DFT results

## the reaction Ru(EtCp)(dmpd)* → Ru(EtCp)* + dmpd* on Ru(0001) precovered with 5.0 H per nm², 1.59 nm² cell, dmpd: 2,4-dimethylpentadienyl
harmonic transition-state theory on RPBE//rev-vdW-DF2 results
remark: the search may have missed a lower arrangement of the layer; any barrier to entering the layer is left out; DFT didn't follow the whole path; may be too fast, as any rise to the separated fragments isn't counted
log₁₀ of the reaction probability per gas-surface collision at 300 °C, without blocking by the layer: -20.2

## reaction CuCl* → Cu* + Cl* on Al-terminated θ-CuAl2(001) precovered with 4.1 CH3 per nm², simulation cell of 1.46 nm² in the surface plane
harmonic transition-state theory on rev-vdW-DF2 results
remark: this method missed its lab check on clean surfaces' barriers; the surface itself rearranges; no saddle, as the path falls straight to the products
log₁₀ of the reaction probability per gas-surface collision at 300 °C, without blocking by the layer: 0.0

## decomposition of surface-bound HCOOH to surface-bound CHOH and O on Mo(110) with 7.1 coadsorbed F atoms per nm², simulation cell of 1.12 nm² in the surface plane
harmonic transition-state theory on RPBE//rev-vdW-DF2 results
remark: the barrier may be too high, as the path starts above the reactants' lowest state; the layer rearranges into a higher form than its reference, and a lower one may exist; any barrier to entering the layer is left out
log₁₀ of the reaction probability per gas-surface collision at 300 °C, without blocking by the layer: -7.0

## decomposition of surface-bound SiH4 to surface-bound SiH3 and H on Rh(111) with 7.0 coadsorbed Cl atoms per nm², simulation cell of 1.01 nm² in the surface plane
harmonic transition-state theory on optB88-vdW//rev-vdW-DF2 results
remark: the same calculation in rev-vdW-DF2 missed its lab check on clean surfaces' barriers
log₁₀ of the reaction probability per gas-surface collision at 300 °C, without blocking by the layer: 0.0

## H2O* dissociation into OH* and H* on the Si-terminated (112) surface of tetragonal MoSi2 with 7.3 preadsorbed O atoms per nm², simulation cell of 1.24 nm² in the surface plane
harmonic transition-state theory on RPBE//rev-vdW-DF2 results
remark: the layer has a lower arrangement that the search missed; the barrier may be too high, as the path starts above the reactants' lowest state; the surface itself rearranges; counts from the reactant's rearranged layer; the top may be too high, as its layer is in a higher form than the reactant's; may include a further rebuilding of the surface; any barrier to entering the layer is left out
log₁₀ of the reaction probability per gas-surface collision at 300 °C, without blocking by the layer: -6.8

## the reaction HCOOH* → HCO* + OH* on Ir(111) precovered with 11.6 F per nm², 1.03 nm² cell
harmonic transition-state theory on optB88-vdW//rev-vdW-DF2 results
remark: the same calculation in rev-vdW-DF2 missed its lab check on clean surfaces' barriers; any barrier to entering the layer is left out
log₁₀ of the reaction probability per gas-surface collision at 300 °C, without blocking by the layer: 0.0

## the reaction AlH3(N(CH3)3)* → AlH3* + N(CH3)3* on Al/Sc-terminated Al3Sc(111) precovered with 10.3 Sc per nm², 1.16 nm² cell
harmonic transition-state theory on RPBE//rev-vdW-DF2 results
remark: may be too fast, as any rise to the separated fragments isn't counted; further bonds break past the saddle
log10 of the reactive uptake coefficient per gas-surface collision at T = 300 °C: 0.0

## CH3CH2CH2CH3(ads) → CH3CH2CH2CH2(ads) + H(ads) on Al-terminated γ-TiAl(110)
harmonic transition-state theory on RPBE//rev-vdW-DF2 results
log10 of the reactive uptake coefficient per gas-surface collision at T = 300 °C: -19.5

## fragmentation of surface-bound Ni(CO)4 into surface-bound Ni(CO)3 and CO on NiAl(110) with Al/Ni termination and a pre-existing Ni adlayer of 22.4 atoms nm⁻², simulation cell of 0.94 nm² in the surface plane
harmonic transition-state theory on r2SCAN+rVV10//rev-vdW-DF2 results
remark: the same calculation in rev-vdW-DF2 missed its lab check on clean surfaces' barriers; may include the slab's own magnetism; may be too fast, as any rise to the separated fragments isn't counted
log10 of the reactive uptake coefficient per gas-surface collision at T = 300 °C: 0.0

## reaction RhCl3* → RhCl2* + Cl* on Si-terminated MnP-type RhSi(011) (axes b < a < c) precovered with 3.8 N(CH3)2 per nm², simulation cell of 1.58 nm² in the surface plane
harmonic transition-state theory on r2SCAN+rVV10//rev-vdW-DF2 results
remark: the same calculation in rev-vdW-DF2 missed its lab check on clean surfaces' barriers; the layer rearranges into a higher form than its reference, and a lower one may exist; may be too fast, as any rise to the separated fragments isn't counted
log₁₀ of the reaction probability per gas-surface collision at 300 °C, without blocking by the layer: 0.0

## *SiH2I2 → *SiH2I + *I on NbSi2(10-12) (Si-terminated)
harmonic transition-state theory on RPBE//rev-vdW-DF2 results
remark: it probably has a faster way to split
log10 of the reactive uptake coefficient per gas-surface collision at T = 300 °C: -2.2

## the reaction Al(acac)I2* → Al(acac)I* + I* on Al/Co-terminated CoAl(110), acac: acetylacetonate
harmonic transition-state theory on r2SCAN+rVV10//rev-vdW-DF2 results
remark: the same calculation in rev-vdW-DF2 missed its lab check on barriers; the barrier may be far too high, as the path may not begin at the reactant's lowest pose; the slab's lower magnetic state isn't used
log10 of the reactive uptake coefficient per gas-surface collision at T = 300 °C: 0.0